First-principles data

ωB97M-V/C-PCM//B3LYP-D4 run on the aqueous cleavage of the Mo-O bond of MoO2(OH)-OMoO2OH (a cluster model of MoO3) by OH⁻, 6 further explicit waters, etchant at 1 mol/L, hydrolysis (remark: this method missed its lab check; the change with temperature is unreliable; the metal has fewer neighbors than in many solids, so may react far more easily than its film; the metal may hold too few waters; ωB97M-V's barriers on metals are below measured ones; forms with a further bridge, which can be much lower, were left out) finished: log10 of the Eyring rate constant per bond (s⁻¹) at 80 °C and 1 M etchant = 5.0
r2SCAN run on near-interface trivalent silicon (two Si back bonds, one O back bond), SiO2 on Si(001), 1.2 Å into the Si from interface 1, total charge 0, reaction: Si-H + NH3 → Si-NH2 + H2 (remark: one path at one site in one model; not checked against measurements) finished: IS energy vs. isolated neutral passivated site + NH3(g) = -0.21 eV, ΔETS relative to a lone neutral passivated DB and NH3 gas = 0.61 eV, final-state energy relative to the isolated neutral passivated site and gas-phase NH3 = -0.33 eV
r2SCAN run on in-plane diffusion of Ti in the Σ = 7 (321)[-111] symmetric tilt grain boundary of Al (fcc) (remark: this method missed its lab check; metastable, as the host can rebuild around the defect) finished: migration energy of the Ti–vacancy pair on Al sites along [-111] = 1.25 eV, migration energy of the Ti–vacancy pair on Al sites along [1-45] = 1.25 eV
HSE06 run on alpha-germanium, (Al_{Ge} + N_{Ge}) complex, at the measured lattice, charge -1, spin 1/2, about Cs symmetry, nucleus: Ge with 3 Ge at 2.45 to 2.46 Å, with the most spin (remark: this charge is never the stable one) finished: spin density integrated over the atom's Voronoi cell = 0.421 electrons, s-projected spin magnetization within the atom's PAW sphere = 0.057 electrons, Np↑ − Np↓ in the atom's PAW sphere = 0.190 electrons, d-orbital spin population in the atom's PAW sphere = -0.001 electrons
DD-r²SCAN run on zinc-blende gallium antimonide, point defect v_{Ga}, most favourable atomic arrangement for each defect charge (remark: not checked against measurements) finished: defect relaxation volume in charge state -2 at EF = E_VBM = -21.0 Å³, relaxation volume (charge state -2, electron reservoir at the CBM) = -67.5 Å³, linear strain dependence of the formation energy under in-plane biaxial tension on (001), defect charge -2, Fermi level pinned at the valence band edge = 83 meV/%, lowest slope of formation energy vs. tensile strain among defect orientations, uniaxial stress along [110], charge -2, Fermi level at the valence band maximum = 17 meV/%, upper limit over orientations of the formation energy vs. tensile strain slope, uniaxial stress along [110], charge -2, Fermi energy at the valence band edge = 63 meV/%
DD-PBE0 on HSE06 geometries run on 3C-silicon carbide, point defect Cr_{Si}, 3C polytype, charge 0, spin 1, about Td symmetry, nucleus: C with 4 Si at 1.89 Å, 3.62 Å from the atom with the most spin, mean of 12 alike finished: isotropic ¹³C hyperfine coupling constant = 0.20 MHz, b(¹³C) (where A∥ = a + 2b) = 0.47 MHz, spin density integrated over the atom's Voronoi cell = 0.000 electrons
DD-r²SCAN run on alpha-quartz silica, (B_{Si} + S_{O}) complex, most favourable atomic arrangement for each defect charge (remark: not checked against measurements) finished: charge-state transition level (0/−) referenced to the VBM = 5.37 eV, pressure coefficient of the (0/-1) transition level relative to the valence band maximum = -41 meV/GPa, pressure coefficient of the (0/-1) transition level relative to the conduction band, as depth below the CBM = 170 meV/GPa
r²SCAN-D4/SMD//B3LYP-D4 with no outer waters run on formation of [Rh(NH3)2(H2O)4]³⁺ from [Rh(NH3)(H2O)5]³⁺ and NH3 in water with loss of H2O (remark: the same calculation in ωB97M-V/SMD missed its lab check; the method's mean absolute error on like measurements is 10.1 log units) finished: log K for binding at 25 °C = 14.8
rev-vdW-DF2 run on reaction Ru(hfac)2(CO)2* → Ru(CF3C(O)CC(CF3)O)(hfac)(CO)2* + H* on Ru(0001) precovered with 23.9 B per nm², 1.59 nm² cell, hfac: hexafluoroacetylacetonate (remark: this method missed its lab check on clean surfaces' barriers; the barrier may be too high, as the path starts above the reactants' lowest state; the search may have missed a lower arrangement of the layer; the clean surface was searched harder than the layer) finished: ΔETS relative to the clean surface (gas-phase reference for both) = 2.31 eV
RPBE//rev-vdW-DF2 run on reaction SiH2I2* → SiH2I* + I* on Ni-terminated δ-Ni2Si(100) (axes b < a < c) precovered with 5.7 I per nm², cell cross-section 1.05 nm^2 (remark: an adsorbed state may be short-lived; a lower path, on which other bonds change too, may exist; the reactant is unbound in this method, so this means little) finished: forward activation barrier from the adsorbed reactant = 1.06 eV
r2SCAN run on amorphous InGaZnO4 bearing OH, reconstructed and then loaded with 3.4 HF per square nanometre, recoil ejection of ZnF from the surface, whole ZnF group kicked away from the surface along its normal, ligands shared with neighbours included, 3 Zn-O and 1 F-Zn surface bonds, Zn 1.29 Å below the topmost atom, 1.16 nm² slab cell at 0 K (remark: not checked against measurements; a learned potential made the glass) finished: neutral ZnF removal energy at frozen geometry = 7.80 eV
harmonic transition-state theory on r²SCAN+rVV10//rev-vdW-DF2 run on the reaction SiI2* → SiI* + I* on Si-terminated NbSi2(10-12) precovered with 15.6 Si per nm², 1.53 nm² cell (remark: the same calculation in rev-vdW-DF2 missed its lab check on clean surfaces' barriers; the layer has a lower arrangement that the search missed; the surface itself rearranges; the layer is metastable) finished: log10 γ at 300 °C, γ = reaction probability per gas-surface collision = 0.0
r²SCAN ΔSCF on r²SCAN+rVV10 geometries run on wurtzite ZnO(10-10) face after fluorination to 11.9 F atoms per nm², Cl atom (in Cl2HSi; bonded to Si; Cl-Si 2.03 Å) of reacted SiHCl3 (split into Cl2HSi (on O) and Cl (on Zn)), adsorbed at an areal density of 0.75/nm² (remark: not checked against measurements; the surface is metastable, as it has a lower form; other products may be lower) finished: Cl 2p3/2 binding energy shift relative to Cl bonded to Si in gas-phase SiHCl3 = 0.10 eV, initial-state contribution to the Cl 2p3/2 core-level shift relative to Cl bonded to Si in gas-phase SiHCl3 = 1.29 eV, Cl 2p3/2 core-level shift minus its initial-state part, relative to Cl bonded to Si in gas-phase SiHCl3 = -1.19 eV
optB88-vdW//rev-vdW-DF2 run on atomic Cl adsorbed on Si-terminated tetragonal WSi2(112) precovered with 4.0 N(CH3)2 per nm², cell cross-section 1.24 nm^2 (remark: the same calculation in rev-vdW-DF2 missed its lab check on clean surfaces) finished: surface binding energy of the adsorbate, Eb (negative if bound) = -3.73 eV, shift in adsorption energy vs. the clean surface (positive if weaker) = 0.07 eV
r2SCAN run on Al3Ni2 in P-3m1, molybdenum diffusing by the vacancy mechanism, substitutional on the Al site, paired with V_Al (remark: not checked against measurements) finished: impurity–vacancy binding energy (positive if attractive) = 0.18 eV
r²SCAN on r²SCAN+rVV10 geometries run on a free-standing (001) film of 6 cation layers cut from monoclinic (P21/c) ZrO2, 2×1 cell, bare, doped with 1 Si for Zr per 54 Å² cell, dopants in the outermost cation layer (remark: the same calculation in r2SCAN+rVV10 missed its lab check; the doped film is only metastable with the dopants in the middle) finished: silicon segregation energy ΔE_seg (zero at the film center, negative = more stable) = -1.931 eV per Si
HSE06 run on zircon-type hafnium silicate, (Al_{Si} + H_{i}) complex, charge -1, spin 1/2, about C1 symmetry, nucleus: O with 1 Al at 1.74 Å and 2 Hf at 2.04 to 2.15 Å, 2.13 Å from the atom with the most spin (remark: this charge is never the stable one) finished: ¹⁷O isotropic hyperfine coupling constant = -39.1 MHz, axial component of the ¹⁷O hyperfine tensor, (A∥ − A_iso)/2 = -9.53 MHz, e²qQ/h for ¹⁷O = 1.44 MHz, η_EFG = 0.64, spin density integrated over the atom's Voronoi cell = 0.054 electrons, s-projected spin magnetization within the atom's PAW sphere = 0.005 electrons
r²SCAN+rVV10 run on H-terminated Si0.5Ge0.5(100)-(2×1) (one H per dimer atom), band of the rock of CH3 bonded to C (mixed with the rock of CH2 bonded to C and N; one mode per cell) at the reacting site after the step Si-H* + Hf(NEtMe)4 → Si-Hf(NEtMe)3* + HNEtMe, supercell cross-section 1.2 nm² (remark: one random arrangement of the alloy; the product may have lower forms) finished: harmonic frequency = 794 cm⁻¹, ω_harm (D in place of H) = 587 cm⁻¹
LAK on r²SCAN geometries run on amorphous phase of In-Ga-Zn-O with 2:1:3 cation stoichiometry, Zn atom (bonded to 4 O; to 5 O without the defect; 3.99 Å from the defect) at an O vacancy holding two H (charge +2; as one H on metal and a hydroxyl; the missing O was bonded to 1 Ga and 3 Zn; nearest metals Zn at 1.9 Å, Zn at 2.0 Å, Zn at 2.3 Å, Ga at 3.1 Å and Zn at 3.4 Å) (remark: such values missed their lab check; a learned potential made the glass) finished: C_Q (e²qQ/h) of ⁶⁷Zn = 40.2 MHz
r2SCAN run on amorphous In-Ga-Zn oxide (In:Ga:Zn = 1:3:2), In atom (bonded to 5 O and 1 H; to 5 O without the defect; 1.97 Å from the defect) at interstitial H (charge -1; as H on metal; nearest metals Zn at 1.8 Å, In at 2.0 Å, Zn at 2.6 Å, Ga at 2.8 Å and Ga at 2.9 Å) (remark: not checked against measurements; a learned potential made the glass; usually not the lowest form at this charge; without the cell's charged background, about 0.2 eV higher per unit of positive charge; with the core hole its sign may differ) finished: initial-state indium 1s core-electron binding energy minus its mean value in the film without defects = -0.07 eV, initial-state ΔBE(In 1s) vs. the same atom without the defect = -0.23 eV
RPBE//rev-vdW-DF2 run on reaction Ni(tmeda)Cl2* → Ni(CH3N(CH2)CH2CH2N(CH3)CH3)Cl2* + H* on Al/Ni-terminated NiAl(110) precovered with 5.5 C2H5 per nm², 1.64 nm² cell, tmeda: tetramethylethylenediamine (remark: the layer has a lower arrangement that the search missed; the search may have missed a lower arrangement of the layer; the barrier may be too low, as DFT didn't follow the whole path; may be bound too weakly, as this method favours another spin) finished: ETS − E(gas-phase reactant) = 3.33 eV, ΔETS relative to the clean surface (gas-phase reference for both) = 1.72 eV
RPBE on r²SCAN geometries run on single interstitial Pt atom in a-W64B20N16, initially placed in the largest voids and relaxed, averaged over sites (remark: the same calculation in r2SCAN missed its lab check; a learned potential made the glass; other atoms move most in some hops; some hops end in hardly any well; single hops understate the barrier to diffusion) finished: lowest hopping barrier (single jump) = 2.05 eV, solution energy at the transition state of the lowest-barrier hop (bulk Pt reference) = 2.37 eV
r2SCAN run on tantalum diffusion along the (001) Σ5 twist boundary in fcc Rh (remark: this method missed its lab check) finished: migration energy of the Ta–vacancy pair on Rh sites along [310] = 0.72 eV, migration energy of the Ta–vacancy pair on Rh sites along [-130] = 0.72 eV
rev-vdW-DF2 run on solid Ru(C11H17)(C7H5F6) (C11H17 has SMILES CCc1c(C)c(C)[c-](C)c1C, C7H5F6 has SMILES C=C(C=C([CH2-])C(F)(F)F)C(F)(F)F), molecular crystal, space group P21, 2 formula units per primitive cell (remark: this method missed its lab check on differences between like compounds; this functional's sublimation energies depend on the pseudopotentials) finished: enthalpy change on sublimation at 298 K = 107.7 kJ mol⁻¹
r2SCAN run on amorphous In-Ga-Zn oxide (In:Ga:Zn = 5:1:6), 9 O atoms (those within 4 Å of the defect) at an O vacancy holding one H (charge +1; as H on metal; the missing O was bonded to 3 In and 1 Ga; nearest metals Ga at 1.7 Å, In at 2.4 Å, In at 2.4 Å, In at 2.8 Å and Zn at 3.5 Å) (remark: not checked against measurements; a learned potential made the glass; without the cell's charged background, about 0.2 eV higher per unit of positive charge) finished: average initial-state O 1s BE shift vs. the same atoms in the defect-free cell = 0.16 eV
HSE06-D3(BJ)//r²SCAN+rVV10 run on hydroxylated α-Al2O3 substrate, (0001) face, bridging OH site density 15.3 nm⁻², reaction O-H* + O-SiH(NMe2)2* → (O)2SiH(NMe2)* + HNMe2 (later ligand exchange; following O-H* + SiH(NMe2)3 → O-SiH(NMe2)2* + HNMe2; the grafted Si is bonded to one O of the surface), periodic surface cell, 1.37 nm² (remark: not checked against measurements; other bonds change too) finished: ΔE_rxn (separated products) = 0.59 eV
PBEsol + Landauer transport run on fluorine at a Σ13 (510)[001] symmetrical tilt grain boundary in body-centered cubic tungsten, interstitial occupancy, solute areal density of 1.3×10¹⁴ cm⁻² (remark: the same calculation in r2SCAN missed its lab check on pure metals' clean boundaries; may not be converged) finished: segregation-induced change in GB specific resistance = 0.422 fΩ m², Sharvin-corrected specific resistance = 1.18 fΩ m², average electron reflection coefficient = 53.1 %, Landauer conductance per unit cross-sectional area = 0.4510 ×10¹⁵ S/m²
DD-RSH-CAM run on AlGa3P4 in P-43m, point defect Pb_{Ga}, alloy with ordered site occupancies (remark: this method missed its lab check) finished: most positive thermodynamically stable charge state = 1 e, q_min (lowest stable charge state) = -1 e
r2SCAN run on V2AlC in P63/mmc, Ti migration by the vacancy mechanism, on Al's site, paired with a vacancy of Al finished: magnetic moment of Ti at the transition state = 0.51 μ_B, transition-state relaxation volume = 1.9 Å³, shortest Ti–V separation in the transition-state geometry = 2.46 Å, shortest Ti–Al separation in the transition-state geometry = 2.56 Å
r²SCAN+rVV10 run on cluster of 2 zinc atoms on the molybdenum (110) surface with half a monolayer of oxygen ordered (2×1) in threefold hollow sites, minimum-energy surface-parallel geometry finished: minimum Zn–Zn distance within the cluster = 2.59 Å, distance to the nearest surface O atom = 2.55 Å, qB(cluster) = 0.28 e, ms of the cluster (Hirshfeld, net) = 0.0 μ_B, adhesion energy from a single-point free-cluster reference at the supported geometry (positive if bound) = 2.56 eV
LDA run on polar o-HfO2 with 6.25% of the cations replaced by Ti, Hf30Ti2O64 SQS (one configuration), (111) film strained biaxially by -2%, collective polarization reversal, anions crossing the cation planes, Pbcm-mediated (remark: not checked against measurements) finished: polarisation switching barrier = 129.2 meV per formula unit, end-point energy difference of the switching path (final minus initial) at fixed dopant arrangement = -2.9 meV per formula unit, half the switched polarization along c = 65.6 μC cm⁻²
r²SCAN molecular dynamics run on hydroxylated monoclinic HfO2(001), 7.6 bridging OH groups per square nanometre, recoil ejection of O from the surface, primary knock-on atom O, 0.78 Å deeper than the outermost atom, 2 O–Hf bonds to the slab, directed along the normal toward vacuum, 1.06 nm² cell, 0 K (remark: not checked against measurements; from the kinematics of one elastic head-on hit from behind, so not a sputtering threshold) finished: minimum He projectile energy E_min for the threshold recoil = 17.5 eV, minimum Ne projectile energy E_min for the threshold recoil = 11.3 eV, minimum Ar projectile energy E_min for the threshold recoil = 13.7 eV, minimum Kr projectile energy E_min for the threshold recoil = 20.8 eV, minimum Xe projectile energy E_min for the threshold recoil = 28.9 eV, threshold incident electron energy Eth for knock-on ejection = 76.0 keV